First-principles data

Within optB86b-vdW, uranium trisilicide [Pm-3m] is found to have a spin moment of U of 0.00 μB.

uranium tetraboride [P4/mbm] was studied in rVV10, where its spin moment of U equals 1.12 μB.

Within PBEsol, USi2 [I41/amd] is found to have a spin moment of U of 1.43 μB.

uranium trialuminide [Pm-3m] was studied in revPBE+D3, where its spin moment of U equals 1.96 μB.

tetragonal triuranium silicide was studied in revTPSS, where its spin moment of U equals 0.00 μB.